Computed values

- AlClI2* → AlI2* + Cl* on Al/Co-terminated CoAl(110) with 6.6 Cl/nm² preadsorbed, 0.91 nm² of surface per periodic cell: r²SCAN+rVV10//rev-vdW-DF2 (remark: the same calculation in rev-vdW-DF2 missed its lab check on clean surfaces' barriers; the energy of spin polarization is rev-vdW-DF2's; the program warned about an electronic state; the layer rearranges into a higher form than its reference, and a lower one may exist; any barrier to entering the layer is left out; no saddle was found on the path; the slab's lower magnetic state isn't used) maximum energy along the proposed reaction path, relative to the gas-phase reactant -0.41 eV
- the reaction SiCl3F* → SiCl2F* + Cl* on Co/Si-terminated CoSi2(110): rev-vdW-DF2 TS Si···Cl distance (bond cleavage) 2.14 angstrom, modulus of the imaginary harmonic frequency of the transition structure on a rigid slab 97 1/cm, net QTAIM charge on the adsorbate in the transition state -0.20 e, zero-point vibrational energy correction to the forward reaction barrier -0.03 eV
- zinc-blende ZnS (F-43m), interstitial Fe: DD-RSH-CAM (remark: a lower state may be missing; less sure for a partly filled d or f shell; this method missed its lab check) charge-state transition level (+1/+2) referenced to the VBM 2.63 eV, charge-state transition level (+1/+2) under the CBM 1.46 eV
- alpha-Al2O3, vacancy–Y defect pair (Vac_O–Y_Al), charge +1, spin 1/2, about C1 symmetry, nucleus: Al with 5 O at 1.79 to 1.98 Å, 2.94 Å from the atom with the most spin: DD-PBE0 on HSE06 geometries (remark: the isotropic part lacks core polarization) ²⁷Al isotropic hyperfine coupling constant 46.8 MHz, ²⁷Al dipolar hyperfine coupling b (A_∥ = a_iso + 2b) 8.17 MHz
- bare (0001)-oriented Co, gain peak (mostly the N-H stretch of NH bonded to C and two Co) in the infrared difference spectrum (after less before, reacting groups only, field normal to the surface, 20 cm-1 line width) of the step aniline → NHPh* + H* (aniline dissociates at a bond to H), cell covering 0.8 square nanometres: r²SCAN+rVV10 (remark: not checked against measurements; the product may have lower forms) IR band strength gained per cell, quoted for a single line with the same peak height 1.2 km/mol
- rutile GeO2, Sc at the Ge position, lowest-energy configuration for each charge state: r2SCAN meta-GGA (remark: not checked against measurements) relaxation volume ΔV_rel of the -1 charge state, Fermi energy at the valence band edge 9.0 Å³, ΔV_rel (q = -1, E_F = E_C) 0.8 Å³, dΔE_f/dε for (001) in-plane biaxial strain (positive in tension), q = -1, ε_F = 0 at the VBM -146 meV/%, dE_f/dε (uniaxial stress ∥ [100], tensile ε > 0, q = -1, E_F = E_VBM) -39 meV/%
- clean (2×2)-reconstructed GaAs(111)B surface, neutral Bi atom on As's site, cell cross-section 1.66 nm² parallel to the surface: rev-vdW-DF2//r²SCAN+rVV10 (remark: r2SCAN+rVV10 missed its lab check) segregation energy E(adatom) − E(L5) -1.16 eV, segregation energy E(adatom-bearing top-layer site) − E(atomic layer 5) -0.26 eV, segregation energy from the fifth atomic layer to a threefold site in the top atomic layer (negative if favorable) -0.61 eV, segregation energy from the fifth to the third atomic layer (negative if favorable) -0.06 eV
- Ca at the Σ3 (110) twist grain boundary in bcc Mo, one solute atom per 0.84 nm²: RPBE (remark: only its sign in r2SCAN was checked against measurements) free-surface minus interface segregation energy per solute atom (Rice-Wang, negative = embrittling), with the most stable site on either fracture surface -3.64 eV
- (CH3)2NNH2 on the cymene-covered Ru(0001) surface (0.6 cymene nm⁻²), 1.59 nm² cell, cymene: p-cymene: RPBE//rev-vdW-DF2 (remark: the same calculation in rev-vdW-DF2 missed its lab check on clean surfaces) surface binding energy of the adsorbate, E_b (negative if bound) -0.18 eV
- a regular Si-Si bond near the interface of SiO2 on Si0.75Ge0.25(001) strained to Si, 1.6 Å into the Si0.75Ge0.25 from interface 1, total charge 0, reaction: Si-Si + H2S → Si-SH + H-Si: r2SCAN meta-GGA (remark: one path at one site in one model; an end point may not be fully relaxed; the reactants have a lower arrangement; the products have a lower arrangement; not checked against measurements) reaction energy 1.05 eV
- amorphous Ga-Zn-O with Ga:Zn = 1:5, O atom (neighbours Zn at 1.97 Å (which has 4 O), Zn at 1.97 Å (5 O), Zn at 1.98 Å (4 O), Zn at 2.05 Å (5 O); 2.53 Å from the defect) at interstitial H (charge -1; as H on metal; nearest metals Zn at 1.6 Å, Zn at 1.7 Å, Zn at 2.7 Å, Zn at 2.9 Å and Zn at 3.0 Å): r²SCAN ΔSCF (remark: not checked against measurements; a learned potential made the glass; usually not the lowest form at this charge; includes a lasting rearrangement of the glass; without the cell's charged background, about 0.2 eV higher per unit of positive charge) O 1s BE shift vs. mean O BE of the defect-free film -0.97 eV
- protolytic elimination of HBr from MoBr4 + HCl to form MoBr3Cl in the gas phase: PBE0-D3(BJ)//ωB97X-D3(BJ) (remark: the same calculation in ωB97M-V missed its lab check on activation energies; part of the path wasn't followed, so the barrier may be higher) Δ‡H at 298 K (triplet PES, referenced to separated reactants) 54.5 kJ mol⁻¹